Calculated properties

formula; case; method; remark; result
nitrogen incorporated in place of oxygen in the amorphous InGaZnO4 network; O site, original bond lengths Ga–O 1.90 Å, Zn–O 2.13 Å, In–O 2.18 and 2.25 Å; DD-PBE0; "a learned potential made the glass; not checked against measurements, and a related check on crystals missed; one site in one model"; "(+/-) transition level below the conduction band 1.40 eV; (+/-) transition level above the valence band 2.13 eV"
reaction Ru(hfac)2(CO)2* → Ru(hfac)2(CO)* + CO* on Ru(0001); hfac: hexafluoroacetylacetonate; RPBE//rev-vdW-DF2; this method puts whole depositions too far uphill; Δ_rE for separately adsorbed species -1.36 eV